First-principles data

crystal  case  theory  remark  result
the aqueous cleavage of the Zr-O bond of Zr(OH)3-OZr(OH)3 (a cluster model of ZrO2) by acid hydrolysis with H3O⁺  1 further explicit water, etchant at 1 mol/L, hydrolysis  r²SCAN-D4/SMD//B3LYP-D4  this method missed its lab check; a structure keeps a stray imaginary mode; includes the metal's uptake of water; the metal may hold too few waters; with so few waters the separated reactants lie too high, so the etchant seems too reactive; forms with a further bridge, which can be much lower, were left out  ΔG_RC relative to isolated reactants (T = 25 °C) -69.0 kJ mol⁻¹
HF-mediated W–O bond scission in the WO3 model cluster WO2(OH)-OWO2OH in water  1 further explicit water, 1 mol/L etchant, metal-first pathway (the new group binds the metal first)  PBE0-D3(BJ)/SMD//B3LYP-D4  this method missed its lab check; includes the metal's uptake of water; the metal may hold too few waters; forms with a further bridge, which can be much lower, were left out  ΔG_RC relative to isolated reactants (T = 25 °C) 8.4 kJ mol⁻¹; Gibbs energy of activation for TS1 measured from the separated reactants (W-F formation and H transfer, 25 °C) 25.9 kJ mol⁻¹; ΔG(INT) relative to isolated reactants (bond unbroken, new metal-bound group other than H₂O, T = 25 °C) -25.3 kJ mol⁻¹; Gibbs free energy of the product complex relative to the separated reactants at 25 °C 6.0 kJ mol⁻¹
aqueous cleavage of the Si-As bond of SiH2(OH)-AsH2 (a cluster model of arsenic-doped silicon) by HF with H3O⁺  1 M pre-complexed etchant, +3 explicit H2O, associative route  ωB97M-V/C-PCM//B3LYP-D4  this method missed its lab check  ΔG_RC relative to isolated reactants (T = 25 °C) 23.6 kJ mol⁻¹; G(TS1) − ΣG(isolated reactants) at 25 °C (Si–F bond formation and 3 H transfers) 60.1 kJ mol⁻¹; Gibbs energy change from the separated reactants to the first intermediate (adduct) at 25 °C 16.7 kJ mol⁻¹; Gibbs free energy of the second transition state (H transfer) relative to the separated reactants at 25 °C 53.1 kJ mol⁻¹; Gibbs energy ΔG of the 2nd intermediate (addition complex) relative to the infinitely separated reactants at 25 °C 29.7 kJ mol⁻¹; relative Gibbs energy of intermediate 3 (adduct, 25 °C, separated reactants = 0) 43.7 kJ mol⁻¹
the aqueous cleavage of the Si-N bond of Si(NH2)2(OH)-NHSiH3 (a cluster model of silicon nitride) by HF  6 further explicit waters, etchant at 1 mol/L, associative path  ωB97M-V/C-PCM//B3LYP-D4  this method missed its lab check  ΔG_RC relative to isolated reactants (T = 25 °C) -1.4 kJ mol⁻¹; ΔG of TS1 for Si-O bond formation at 25 °C with respect to the separate reactants 21.4 kJ mol⁻¹; Gibbs energy change from the separated reactants to the first intermediate (adduct) at 25 °C 9.9 kJ mol⁻¹; Gibbs free energy of the second transition state (H transfer) relative to the separated reactants at 25 °C 13.1 kJ mol⁻¹; Gibbs energy ΔG of the 2nd intermediate (addition complex) relative to the infinitely separated reactants at 25 °C 2.9 kJ mol⁻¹; TS3 free energy referenced to the free reactants (H transfer, 25 °C) 11.7 kJ mol⁻¹
rupture of the Ti–N bond of TiF3-NH2 (a molecular model of the oxidised surface of titanium nitride) by the HF2⁻ anion in water  3 additional explicit H₂O, etchant at 1 mol L⁻¹, path starting with binding of the new group at the metal center  ωB97M-V/C-PCM//B3LYP-D4  this method missed its lab check; includes the metal's uptake of water; the metal may hold too few waters  ΔG_RC relative to isolated reactants (T = 25 °C) -112.2 kJ mol⁻¹; ΔG of TS1 for Ti-F bond formation at 25 °C with respect to the separate reactants -73.0 kJ mol⁻¹; ΔG(INT) relative to isolated reactants (bond unbroken, new metal-bound group other than H₂O, T = 25 °C) -135.5 kJ mol⁻¹; ΔG(isolated reactants → transition state 2) for cleavage of the Ti–N bond at 25 °C -88.1 kJ mol⁻¹; Gibbs free energy of the product complex relative to the separated reactants at 25 °C -163.5 kJ mol⁻¹
H2PO4⁻ etching step on Si(OH)2-O in the Si(OH)2O(SiH2O)3 ring model of SiO2, cleaving its Si-O bond in water  extra explicit waters: 3, etchant: 1 M, mechanism: associative  PBE0-D3(BJ)/SMD//B3LYP-D4  this method missed its lab check  ΔG_RC relative to isolated reactants (T = 25 °C) 2.6 kJ mol⁻¹; ΔG of TS1 for Si-O bond formation at 25 °C with respect to the separate reactants 48.8 kJ mol⁻¹; Gibbs energy change from the separated reactants to the first intermediate (adduct) at 25 °C 40.8 kJ mol⁻¹; Gibbs free energy of the second transition state (H transfer) relative to the separated reactants at 25 °C 67.2 kJ mol⁻¹; Gibbs energy ΔG of the 2nd intermediate (addition complex) relative to the infinitely separated reactants at 25 °C 67.6 kJ mol⁻¹; Gibbs free energy of the product complex relative to the separated reactants at 25 °C 1.0 kJ mol⁻¹
the aqueous cleavage of the Zn-Te bond of Zn(OH)(H2O)2-TeH (a cluster model of ZnTe) by HBr  3 further explicit waters, etchant at 1 mol/L, its parts already together, a path on which the metal first binds the new group  ωB97M-V/SMD//B3LYP-D4  this method missed its lab check; includes the metal's uptake of water; the metal may hold too few waters  ΔG_RC relative to isolated reactants (T = 25 °C) -59.1 kJ mol⁻¹; ΔG of TS1 for Zn-Br bond formation at 25 °C with respect to the separate reactants -48.0 kJ mol⁻¹; ΔG(INT) relative to isolated reactants (bond unbroken, new metal-bound group other than H₂O, T = 25 °C) -76.5 kJ mol⁻¹; ΔG(isolated reactants → transition state 2) for cleavage of the Zn–Te bond at 25 °C -32.4 kJ mol⁻¹; Gibbs free energy of the product complex relative to the separated reactants at 25 °C -42.8 kJ mol⁻¹
the aqueous cleavage of the Si-O bond of SiF3-OZr(OH)3 (a cluster model of a silicate of Zr) by water  3 further explicit waters, in pure water, associative path  ωB97M-V/SMD//B3LYP-D4  this method missed its lab check; includes the metal's uptake of water; the metal may hold too few waters; forms with a further bridge, which can be much lower, were left out  ΔG_RC relative to isolated reactants (T = 25 °C) -41.7 kJ mol⁻¹; Gibbs energy of activation for TS1 measured from the separated reactants (Si-O formation and H transfer, 25 °C) -18.5 kJ mol⁻¹; Gibbs energy change from the separated reactants to the first intermediate (adduct) at 25 °C -50.9 kJ mol⁻¹; ΔG(TS2, 2 H transfers) vs. separated reactants at 25 °C -2.2 kJ mol⁻¹; Gibbs energy ΔG of the 2nd intermediate (addition complex) relative to the infinitely separated reactants at 25 °C -35.7 kJ mol⁻¹; G(TS3, Si-O forming) − G(separated reactants) at 25 °C -10.4 kJ mol⁻¹
aqueous oxidation of a corner SiH-Si linkage in an H-terminated 10-atom Si cluster that represents the (111) surface, by H2O2 in the presence of NH3  3 extra explicit H2O, preassociated etchant at 1 mol/L, multistep oxidation  PBE0-D3(BJ)/SMD//B3LYP-D4  this method missed its lab check  ΔG_RC relative to isolated reactants (T = 25 °C) 32.3 kJ mol⁻¹; ΔG of TS1 for Si-O bond formation at 25 °C with respect to the separate reactants 61.6 kJ mol⁻¹; free energy of the intermediate before bond cleavage with respect to the isolated reactants at 25 °C 47.4 kJ mol⁻¹; ΔG(isolated reactants → TS2) at 25 °C (Si-O forms while Si-Si and O-O break in TS2) 67.9 kJ mol⁻¹; Gibbs free energy of the product complex relative to the separated reactants at 25 °C -412.8 kJ mol⁻¹
Ge–O bond cleavage in GeH3-OH via acid hydrolysis with H3O⁺ in water  extra explicit waters: 3, etchant: 1 M, mechanism: associative  r²SCAN-D4/SMD//B3LYP-D4  this method missed its lab check  ΔG_RC relative to isolated reactants (T = 25 °C) 18.7 kJ mol⁻¹; Gibbs energy of activation for TS1 measured from the separated reactants (Ge-O formation and H transfer, 25 °C) 26.7 kJ mol⁻¹; G(adduct intermediate) − G(separated reactants) at 25 °C 25.4 kJ mol⁻¹; ΔG(TS2, Ge–O cleavage + H transfer) vs. separated reactants at 25 °C 29.4 kJ mol⁻¹; Gibbs free energy of the product complex relative to the separated reactants at 25 °C 19.1 kJ mol⁻¹
aqueous cleavage of the Si-O bond of Si(CH=CH2)(CH3)2-OSiH3 (a cluster model of a silylated oxide or low-k film) by acid hydrolysis with H3O⁺  explicit solvation by 3 extra waters, 1 molar etchant, direct channel, not via an adduct  PBE0-D3(BJ)/SMD//B3LYP-D4  this method missed its lab check; probably too high, as the hydronium must stay beside the bond  ΔG_RC relative to isolated reactants (T = 25 °C) 27.8 kJ mol⁻¹; Gibbs free energy of the TS relative to separated reactants, Si-O formation with Si-O cleavage and H transfer, at 25 °C 95.0 kJ mol⁻¹; Gibbs free energy of the product complex relative to the separated reactants at 25 °C 39.2 kJ mol⁻¹
the aqueous cleavage of the B-O bond of B(OH)2-OSi(OH)3 (a cluster model of borosilicate glass) by F⁻  4 further explicit waters, etchant at 1 mol/L, associative path  r²SCAN-D4/SMD//B3LYP-D4  this method missed its lab check  ΔG_RC relative to isolated reactants (T = 25 °C) -4.3 kJ mol⁻¹; ΔG of TS1 for B-F bond formation at 25 °C with respect to the separate reactants 11.6 kJ mol⁻¹; G(adduct intermediate) − G(separated reactants) at 25 °C -16.0 kJ mol⁻¹; ΔG(isolated reactants → transition state 2) for cleavage of the B–O bond at 25 °C 42.6 kJ mol⁻¹; Gibbs free energy of the product complex relative to the separated reactants at 25 °C -5.8 kJ mol⁻¹
acid hydrolysis of the Si–F bond in Si(OH)3-F by aqueous H3O⁺  1 M etchant, no further explicit water, associative path  ωB97M-V/C-PCM//B3LYP-D4  this method missed its lab check; with so few waters the separated reactants lie too high, so the etchant seems too reactive  ΔG_RC relative to isolated reactants (T = 25 °C) -3.9 kJ mol⁻¹; Gibbs energy of activation for TS1 measured from the separated reactants (Si-O formation and H transfer, 25 °C) 38.5 kJ mol⁻¹; G(adduct intermediate) − G(separated reactants) at 25 °C 13.9 kJ mol⁻¹; ΔG(TS2, Si–F cleavage + H transfer) vs. separated reactants at 25 °C 125.0 kJ mol⁻¹; Gibbs free energy of the product complex relative to the separated reactants at 25 °C 68.9 kJ mol⁻¹
Si(NH2)3-NH2 + NH3 reaction in water (Si–N bond breaking, silicon nitride cluster model)  extra explicit waters: 3, etchant: 1 M, mechanism: associative  ωB97M-V/SMD//B3LYP-D4  this method missed its lab check  ΔG_RC relative to isolated reactants (T = 25 °C) 19.3 kJ mol⁻¹; ΔG of TS1 for Si-N bond formation at 25 °C with respect to the separate reactants 58.4 kJ mol⁻¹; Gibbs energy change from the separated reactants to the first intermediate (adduct) at 25 °C 58.0 kJ mol⁻¹; Gibbs free energy of the second transition state (H transfer) relative to the separated reactants at 25 °C 69.0 kJ mol⁻¹; Gibbs energy ΔG of the 2nd intermediate (addition complex) relative to the infinitely separated reactants at 25 °C 61.9 kJ mol⁻¹; TS3 free energy referenced to the free reactants (H transfer, 25 °C) 71.8 kJ mol⁻¹
AlF2(H2O)–OAl(OH)2(H2O) + H3O⁺(aq) (Al–O acid hydrolysis, Al2O3 cluster model)  1 M etchant, +3 explicit H2O, hydrolytic cleavage  LC-ωPBE-D3(BJ)/SMD//B3LYP-D4  this method missed its lab check; includes the metal's uptake of water; the metal may hold too few waters; forms with a further bridge, which can be much lower, were left out  ΔG_RC relative to isolated reactants (T = 25 °C) -41.8 kJ mol⁻¹; activation free energy ΔG‡ for breaking the Al-O bond at 25 °C (referenced to infinitely separated reactants) -3.9 kJ mol⁻¹; Gibbs free energy of the product complex relative to the separated reactants at 25 °C -26.0 kJ mol⁻¹
rupture of the W–N bond of WO2(OH)-NHWO2OH (a molecular model of the oxidised surface of tungsten nitride) by the OH⁻ anion in water  1 M etchant, +3 explicit H2O, hydrolytic cleavage  ωB97M-V/SMD//B3LYP-D4  this method missed its lab check; includes the metal's uptake of water; the metal may hold too few waters; forms with a further bridge, which can be much lower, were left out  ΔG_RC relative to isolated reactants (T = 25 °C) -117.8 kJ mol⁻¹; activation free energy ΔG‡ for breaking the W-N bond at 25 °C (referenced to infinitely separated reactants) -103.3 kJ mol⁻¹; Gibbs free energy of the product complex relative to the separated reactants at 25 °C -180.3 kJ mol⁻¹
the aqueous oxidation of the Si-H bond of Si-H at a corner of a ten-atom cage cut from silicon and capped with H, as on a (111) face (a cluster model of silicon) by peracetic acid with HF  3 further explicit waters, etchant at 1 mol/L, its parts already together, one-step oxidation  ωB97M-V/SMD//B3LYP-D4  this method missed its lab check  ΔG_RC relative to isolated reactants (T = 25 °C) 23.2 kJ mol⁻¹; ΔG‡ vs separated reactants (Si–O and H–O formation, Si–H and O–O cleavage, transfer of 2 H, 25 °C) 134.8 kJ mol⁻¹; Gibbs free energy of the product complex relative to the separated reactants at 25 °C -381.4 kJ mol⁻¹
breaking of the Si-N bond by HF2⁻(aq) in SiN_x modeled as the cluster Si(OH)3-NHSiH3  A-type (associative) path, +1 explicit H2O, 1 M etchant  LC-ωPBE-D3(BJ)/SMD//B3LYP-D4  this method missed its lab check; with so few waters the separated reactants lie too high, so the etchant seems too reactive  ΔG_RC relative to isolated reactants (T = 25 °C) 13.0 kJ mol⁻¹; ΔG of TS1 for Si-F bond formation at 25 °C with respect to the separate reactants 44.2 kJ mol⁻¹; Gibbs energy change from the separated reactants to the first intermediate (adduct) at 25 °C 28.0 kJ mol⁻¹; ΔG(TS2, 2 H transfers) vs. separated reactants at 25 °C 64.8 kJ mol⁻¹; Gibbs energy ΔG of the 2nd intermediate (addition complex) relative to the infinitely separated reactants at 25 °C 14.0 kJ mol⁻¹; TS3 free energy vs. free reactants (Si-N bond rupture, 25 °C) 22.7 kJ mol⁻¹
the aqueous cleavage of the Si-O bond of SiF3-OSi(OH)3 (a cluster model of SiO2) by water  4 further explicit waters, in pure water, associative path  ωB97M-V/C-PCM//B3LYP-D4  this method missed its lab check  ΔG_RC relative to isolated reactants (T = 25 °C) 14.4 kJ mol⁻¹; Gibbs energy change from the separated reactants to the first intermediate (adduct) at 25 °C 12.1 kJ mol⁻¹; Gibbs free energy of the second transition state (H transfer) relative to the separated reactants at 25 °C 19.1 kJ mol⁻¹; Gibbs energy ΔG of the 2nd intermediate (addition complex) relative to the infinitely separated reactants at 25 °C 18.9 kJ mol⁻¹; TS3 free energy referenced to the free reactants (H transfer, 25 °C) 39.9 kJ mol⁻¹; relative Gibbs energy of intermediate 3 (adduct, 25 °C, separated reactants = 0) 28.9 kJ mol⁻¹
Si-O bond breaking by HF2⁻(aq) in SiO2 modeled as a Si(OH)2F-OSi(OH)3 cluster  extra explicit waters: 4, etchant: 1 M, mechanism: associative  LC-ωPBE-D3(BJ)/SMD//B3LYP-D4  this method missed its lab check  ΔG_RC relative to isolated reactants (T = 25 °C) -4.7 kJ mol⁻¹; Gibbs energy of activation for TS1 measured from the separated reactants (Si-F formation and H transfer, 25 °C) 22.6 kJ mol⁻¹; G(adduct intermediate) − G(separated reactants) at 25 °C 4.5 kJ mol⁻¹; Gibbs free energy of the product complex relative to the separated reactants at 25 °C -5.7 kJ mol⁻¹
aqueous oxidation of the Ge-Ge bond of Ge(OGeH3)(GeH3)2-GeH3 (a cluster model of germanium under its native oxide) by H2O2  single-step oxidation in 1 M etchant, 3 extra water molecules treated explicitly  ωB97M-V/SMD//B3LYP-D4  this method missed its lab check  ΔG_RC relative to isolated reactants (T = 25 °C) 17.9 kJ mol⁻¹; relative Gibbs energy of the TS referenced to separated reactants (2 Ge-O bonds formed, Ge-Ge bond broken, O-O bond broken, 25 °C) 148.4 kJ mol⁻¹; Gibbs free energy of the product complex relative to the separated reactants at 25 °C -352.0 kJ mol⁻¹
splitting of the silicon model compound SiH(SiH3)2-SiH3 at the Si-Si bond by the OH⁻ anion in water  extra explicit waters: 4, etchant: 1 M, mechanism: associative  PBE0-D3(BJ)/SMD//B3LYP-D4  this method missed its lab check  ΔG_RC relative to isolated reactants (T = 25 °C) 30.5 kJ mol⁻¹; ΔG of TS1 for Si-O bond formation at 25 °C with respect to the separate reactants 51.7 kJ mol⁻¹; Gibbs energy change from the separated reactants to the first intermediate (adduct) at 25 °C 42.8 kJ mol⁻¹; Gibbs free energy of TS2 (Si–Si bond cleavage) relative to the separated reactants at 25 °C 63.6 kJ mol⁻¹; ΔG(IM2) relative to isolated reactants (bond cleaved, new group on central atom, T = 25 °C) 54.8 kJ mol⁻¹; TS3 free energy referenced to the free reactants (H transfer, 25 °C) 52.1 kJ mol⁻¹
the aqueous cleavage of the Ge-O bond of GeH(GeH3)2-OH (a cluster model of germanium) by OH⁻  3 further explicit waters, etchant at 1 mol/L, associative path  ωB97M-V/SMD//B3LYP-D4  this method missed its lab check  ΔG_RC relative to isolated reactants (T = 25 °C) 16.0 kJ mol⁻¹; Gibbs energy of activation for TS1 measured from the separated reactants (Ge-O formation and H transfer, 25 °C) 36.5 kJ mol⁻¹; G(adduct intermediate) − G(separated reactants) at 25 °C 32.8 kJ mol⁻¹; ΔG(TS2, Ge–O cleavage + H transfer) vs. separated reactants at 25 °C 36.5 kJ mol⁻¹; Gibbs free energy of the product complex relative to the separated reactants at 25 °C 17.5 kJ mol⁻¹
cleavage of Si-O in Si(CF3)(OH)2-OSiH3(aq) under acid hydrolysis by H3O⁺, cluster model of a low-k dielectric film or silane monolayer  extra explicit waters: 3, etchant: 1 M, mechanism: associative  r²SCAN-D4/SMD//B3LYP-D4  this method missed its lab check; probably too high, as the hydronium must stay beside the bond  ΔG_RC relative to isolated reactants (T = 25 °C) 30.1 kJ mol⁻¹; ΔG of TS1 for Si-O bond formation at 25 °C with respect to the separate reactants 57.8 kJ mol⁻¹; Gibbs energy change from the separated reactants to the first intermediate (adduct) at 25 °C 51.8 kJ mol⁻¹; Gibbs free energy of the second transition state (H transfer) relative to the separated reactants at 25 °C 67.3 kJ mol⁻¹; Gibbs energy ΔG of the 2nd intermediate (addition complex) relative to the infinitely separated reactants at 25 °C 75.7 kJ mol⁻¹; free energy of the third transition state (Si-O bond breaking with hydrogen transfer) with respect to the isolated reactants at 25 °C 80.0 kJ mol⁻¹